trigonal LiCuGa2O4 (P-3m1) by r²SCAN → magnetic moment 0.00 μB/atom
orthorhombic CsAsS3 (Immm) by r²SCAN+rVV10 → magnetic moment 0.00 μB/atom
tetragonal BaO (P4/nmm) by r²SCAN+rVV10 → magnetic moment 0.00 μB/atom
triclinic La9Ta2PoO21 (P1) by r²SCANh → magnetic moment 0.00 μB/atom
monoclinic SbP5 (P2/m) by r²SCAN+rVV10 → magnetic moment 0.00 μB/atom
orthorhombic MnTiO4 (P21212) by r²SCAN → magnetic moment 0.00 μB/atom
cubic PbZn26Te27 (F-43m) by r²SCAN+rVV10 → magnetic moment 0.00 μB/atom
orthorhombic TlV3O8 (Cmcm) by r²SCAN → magnetic moment 0.00 μB/atom